Computed values

compound  space group  system  functional  result
LaCuAlSi2  I-4m2, No. 119  (100) face, 6.1 Å film  PET-OMat-S (machine-learned potential)  γ_surf 1.01 J/m2
YZnSn2  P4/nmm, No. 129  (100) face, 8.6 Å film  hybrid DFT (HSE06)  work function Φ 3.91 eV